Computed values

Sc₃Rh₂PtGa₃ (space group P6̄2m); r²SCAN; EFG Vzz (Pt): 17.7 ×10²¹ V/m²; Pt quadrupolar asymmetry parameter ηQ: 0.00
La₂CoAuN (space group P4/mmm); r2SCAN + SOC; MCA constant: 0.35 MJ/m³; magnetocrystalline energy: 0.22 meV per magnetic atom
Rb₃Tl₃PuBr₈ (space group R3̄m); r2SCAN+rVV10 shifted to the HSE06 gap; static refractive index n(0): 1.90; optical dielectric constant: 3.62; n at 589 nm: 1.86; birefringence Δn at long wavelengths: 0.104; birefringence at 589 nm: 0.120; photon energy at which the direct absorption coefficient reaches 1 μm⁻¹: 1.20 eV
CaGa2P2 (space group P63/mmc), Se on P's site; DD-RSH-CAM; (0/+) donor level above the valence band: 0.59 eV; (0/+) donor level below the conduction band: 0.17 eV
indium phosphide (InP), Ta(In) center; HSE; ZPL position for hole capture by a center of charge 0: 0.91 eV; relaxation energy for hole capture in charge state 0: 0.12 eV; peak emission energy Eem for hole capture at charge 0 (if radiative): 0.79 eV; full width at half maximum of the emission band at 300 K for hole capture at charge 0: 0.19 eV
P43212 Y2Ge2O7(100) on I4/mcm TlInTe2(110); r2SCAN+rVV10; separation work: 0.53 J/m^2; potential step due to the interface dipole: -0.32 eV
Ag₆SbAsS₆ (space group R3); r²SCAN; rms vibrational amplitude of silver along a single axis at T = 0 K: 0.064 Å; rms vibrational amplitude of antimony along a single axis at T = 0 K: 0.044 Å; rms vibrational amplitude of arsenic along a single axis at T = 0 K: 0.048 Å; rms vibrational amplitude of sulfur along a single axis at T = 0 K: 0.058 Å
KCu4AsS4 (space group P21), on the r2SCAN structure; G0W0 from r2SCAN; computed lowest direct bandgap: 2.27 eV
SrCrO3 (space group I4/mcm); r2SCAN+U; net magnetization: 0.0 μB per atom
Cu₂CdSnSe₂S₂ (space group Fmm2); GW (G0W0 from HSE06); computed energy band gap: 1.1 eV
Cu₂MnSnTeSe₃ (space group Cm); r2SCAN + SOC; μ_orb of Mn (spins ∥ [0.72 −0.02 1]): 0.018 μ_B; μ_orb of Mn (spins ∥ [1 0.37 −0.59]): 0.013 μ_B
CrPd₄Cu (space group P4/mmm); r2SCAN + SOC; μ_orb of Cr (spins ∥ c): 0.005 μ_B; orbital moment per Cr atom (M ∥ a): 0.018 μ_B
Na2CrH5 (space group Pnma); r²SCAN; slowest magnon speed: 3.6 km s⁻¹
Sr₂OI₂ (space group Ibam), positive charge carriers (holes); HSE06 + SOC; maximum power factor per unit relaxation time (PF/τ) for Seebeck magnitudes ≥ 100 μV/K at 300 K: 7.2 ×10¹⁰ W/(m K² s)
calcium pyrovanadate (Ca₂V₂O₇) (space group C2/m), La(Ca) center, under the most favorable growth conditions for the defect; r2SCAN with HSE06 band edges (remark: further charges may be stable); defect formation energy with EF halfway between the VBM and CBM: -0.53 eV
Hf3SnO8 (space group P2), Hf vacancy, site 1a at 0 0 0, in the growth that favours it most; r2SCAN with HSE06 band edges; E_f(q = +4, EF = E_VBM): 3.31 eV
EuGa₂Se₂S₂ (space group Cccm); r2SCAN+U; Curie-Weiss temperature θCW: -4.6 K
ScNi₁₅Zn₄ (space group P4/mmm); r2SCAN + SOC; μ_orb of Sc (spins ∥ c): -0.002 μ_B; orbital moment per Sc atom (M ∥ a): -0.002 μ_B
La₅GeBi₂ (space group Pbam); r2SCAN+rVV10; EFG Vzz (Ge): 6.33 ×10²¹ V/m²; Ge quadrupolar asymmetry parameter ηQ: 0.15; modulus of the germanium nuclear quadrupole coupling e²Qq/h: 30.0 MHz; highest pure quadrupole resonance frequency of germanium: 4.99 MHz; EFG Vzz (Bi): -12.1 ×10²¹ V/m²; Bi quadrupolar asymmetry parameter ηQ: 0.29
ordered Cd₀.₇₅Zn₀.₂₅O (space group Pmn2₁), Hᵢ center, under the most favorable growth conditions for the defect; r2SCAN with HSE06 band edges; defect formation energy with EF halfway between the VBM and CBM: -0.44 eV
CuCdGaS₃ (space group Cm), Cu(Cd) center; DD-RSH-CAM; (-/0) acceptor level above the valence band: 1.06 eV; (-/0) acceptor level below the conduction band: 0.94 eV
Pt₄Au (space group Immm); r²SCAN; ΔEf with SOC: 0.031 eV/atom
Ti₅AuAl₂ (space group I4/mmm); r²SCAN; EFG Vzz (Au): 4.10 ×10²¹ V/m²; Au quadrupolar asymmetry parameter ηQ: 0.00; modulus of the gold nuclear quadrupole coupling e²Qq/h: 54.3 MHz; highest pure quadrupole resonance frequency of gold: 27.1 MHz
LaNi₂Pt (space group R3̄m); r²SCAN; Curie temperature TC: 71 K; quadratic spin-wave dispersion coefficient: 756 meV Å²; exchange stiffness coefficient: 2.1 pJ/m
HgCd₂Se₂S (space group Cmc2₁); r2SCAN+rVV10; rms vibrational amplitude of mercury along a single axis at T = 298 K: 0.186 Å; rms vibrational amplitude of cadmium along a single axis at T = 298 K: 0.154 Å; rms vibrational amplitude of selenium along a single axis at T = 298 K: 0.137 Å; rms vibrational amplitude of sulfur along a single axis at T = 298 K: 0.135 Å
Co₂PdNb₄Se₁₂ (space group C2/m), positive charge carriers (holes); r2SCAN + SOC (remark: The undoped crystal's own electrons and holes change the coefficient by 10 μV/K or more up to 10²⁰ per cm³ at 300 K, up to 10²¹ at 600 K and up to 10²¹ at 900 K, and the second set's often at heavier doping and lower temperature too. Those values, of which some even have their sign reversed, hang on the overlap, and on giving electrons and holes the same relaxation time. r2SCAN can close a real gap); Seebeck coefficient at 300 K and a carrier concentration of 1e+20 cm⁻³: -5 uV/K
MgPt₅Au₂ (space group I4/mmm), 197Au Mössbauer resonance; r²SCAN; QS(Au): -0.04 mm/s; EFG Vzz (Au): -0.42 ×10²¹ V/m²; Au quadrupolar asymmetry parameter ηQ: 0.00
ordered Mg₀.₅Zn₀.₅F₂ (space group Pnc2); r²SCAN (remark: signs depend on the cell's orientation); r13 (ionic): 0.04 pm/V
ScZrAu₂ (space group P4/mmm), 197Au Mössbauer resonance; r²SCAN; QS(Au): 0.66 mm/s; EFG Vzz (Au): 5.76 ×10²¹ V/m²; Au quadrupolar asymmetry parameter ηQ: 0.68
ZnMo2O7 (space group P21), Co on Zn's site, in the growth that favours it most; r2SCAN with HSE06 band edges; defect formation energy with EF halfway between the VBM and CBM: 0.16 eV
Y₂SnN (space group R3̄m); r²SCAN; visible transmittance T_vis at a film thickness of 10 nm: 31 %
Y₃Ir₂Pd (space group P4/mmm); r²SCAN; EFG Vzz (Ir): 3.36 ×10²¹ V/m²; Ir quadrupolar asymmetry parameter ηQ: 0.00; modulus of the iridium nuclear quadrupole coupling e²Qq/h: 66.4 MHz; highest pure quadrupole resonance frequency of iridium: 33.2 MHz